First-principles data

crystal; system; functional; remark; result
bare W(110); "reaction [CH3S]* + MoCl5 → Cl* + [CH3S]MoCl4* at a full inhibitor layer of methanethiol (bound by MeSH → CH3S* + ½ H2; 8.1 per nm²), 1.48 nm² cell"; optB88-vdW//r2SCAN+rVV10; "not checked against measurements; a product has no bond to the surface, and might desorb"; "reaction energy (from the separated reactants to the adsorbed products) -1.79 eV; reaction energy (from the separated reactants to the separated products) 0.03 eV"
F-doped silicon oxide (SiOF) with 7 at.% F (amorphous Si₃₆F₈O₆₈ model); reaction Si-O + NH3 → Si-NH2 + H-O of one molecule with one Si-O bond, after reaction at a typical 1.62 Å bond between the Si under attack (4 O neighbors) and the leaving O (2 Si neighbors, bond angle 150°); r2SCAN+rVV10; the glass is a bond-switching model; "Bader charge of the attacked Si 3.24 e; Bader charge of the leaving O -1.50 e; Bader charge of the molecule's N -1.65 e; Bader charge of the transferred H 0.66 e"
a 6-atom Al cluster on α-cristobalite SiO2(101) with 4.9 single silanols per nm²; unreacted with the surface; PBEsol; "the same calculation in r2SCAN+rVV10 missed its lab check; may include a change of the surface itself; rests on an intact structure that is metastable against reacting with the surface; the flat form isn't level"; energy of the heaped or upright form less the flat-lying form -0.91 eV
the gas-phase ion-pair formation e⁻ + ZnI2 → ZnI⁺ + I⁻ + e⁻; -; ωB97M-V//ωB97X-D3(BJ); not checked against measurements; thermochemical threshold energy at 0 K 8.48 eV
aqueous reaction of water with the B₂O₃ model cluster B(OH)₂-OB(OH)₂ that breaks the B–O bond; in neat water with 3 additional explicit waters, associative route; DLPNO-CCSD(T)/CBS//B3LYP-D4 plus ωB97M-V/SMD solvation; this method missed its lab check; "Gibbs energy of the reactant complex relative to the separated reactants (25 °C) 8.2 kJ/mol; Gibbs energy of the first transition state relative to the separated reactants (B-O forms, 25 °C) 41.8 kJ/mol; Gibbs energy of the first intermediate relative to the separated reactants (adduct, 25 °C) 35.7 kJ/mol; Gibbs energy of the second intermediate relative to the separated reactants (adduct, 25 °C) 54.6 kJ/mol; Gibbs energy of the third intermediate relative to the separated reactants (adduct, 25 °C) 52.2 kJ/mol; Gibbs energy of the fourth transition state relative to the separated reactants (B-O breaks, 25 °C) 53.1 kJ/mol"
As substituting for Si at the coincidence interface of B20 CoSi(001) with O-terminated α-quartz SiO2(0001); substituting for Si 1.0 Å from the interface plane, one solute atom per 1.54 nm², matched at 8:7 surface cells, rotated by 0°, SiO2 strained by 2.9% and 1.8%; r²SCAN; "not checked against measurements; an idealized interface, with no sites tried inside the SiO2; the partner has distorted; the host has moments that may be an artifact; the interface was relaxed in a higher electronic state"; segregation energy from a substitutional site in bulk CoSi (negative if bound) -0.75 eV
amorphous InGaZnO4; "Zn atom (neighbours O at 1.92, 1.96 and 1.99 Å; H at 2.11 Å; nearest metal In at 2.79 Å; 2.11 Å from the defect) at an O vacancy holding one H (charge 0; as H on metal; the missing O was bonded to 1 In and 3 Zn; nearest metals In at 1.6 Å, Zn at 2.2 Å, Zn at 2.3 Å, Zn at 3.0 Å and In at 3.2 Å)"; LAK on r2SCAN geometries; "not checked against measurements; a learned potential made the glass; it may ionize in a larger cell; the isotropic part lacks core polarization; this form is never the stable one in HSE06"; "isotropic ⁶⁷Zn hyperfine coupling 135 MHz; principal ⁶⁷Zn hyperfine value (smallest in size) 125 MHz; principal ⁶⁷Zn hyperfine value (middle in size) 129 MHz; principal ⁶⁷Zn hyperfine value (largest in size) 149 MHz"
the reaction Ni(CH3N(CH2)CH2CH2N(CH3)CH3)* → Ni* + CH3N(CH2)CH2CH2N(CH3)CH3* on Ni/Si-terminated NiSi(111); -; harmonic transition-state theory on r2SCAN+rVV10//rev-vdW-DF2; "the same calculation in rev-vdW-DF2 missed its lab check on barriers; the surface itself rearranges"; "log10 of the forward rate constant in s⁻¹ (200 °C) 3.6; log10 of the forward rate constant in s⁻¹ (300 °C) 5.1; log10 of the forward rate constant in s⁻¹ (400 °C) 6.2"
Mo(HF)(NH) on β-Mo₂N(001) with both Mo and N atoms in the terminating layer; -; RPBE//rev-vdW-DF2; "the same calculation in rev-vdW-DF2 missed its lab check; some starts fell apart, so it may be short-lived"; formation energy (against Mo(s), HF(g), NH3(g) and H2(g)) 1.25 eV
RuCpEt(CO)2 adsorbed on Ru(0001), with a full layer of H in fcc hollows; molecular adsorption, coverage 0.99 nm⁻²; rev-vdW-DF2; not checked against measurements; adsorption energy (negative if bound) -0.60 eV
hydroxylated α-Al₂O₃(0001) surface with 15.3 bridging OH groups per nm²; "band of the bend of OH bonded to two Al and Hf (mixed with the rock of CH3 bonded to O; the highest in wavenumber of 3 such; one mode per cell) at the reacting site after the step O-H* + Hf(MeCp)2Me(OMe) → O-Hf(MeCp)2(OMe)* + CH4, cell area 1.4 nm²"; PBEsol; "not checked against measurements; the product may have lower forms; rough, from few k-points"; infrared intensity (per cell, summed over both in-plane directions) 32 km/mol
gas-phase dissociative ionization e⁻ + ScCl2(NEtMe) → ScCl(NEtMe) + Cl⁺ + 2 e⁻; -; r2SCAN-D4//ωB97X-D3(BJ); not checked against measurements; thermochemical threshold energy at 0 K 18.35 eV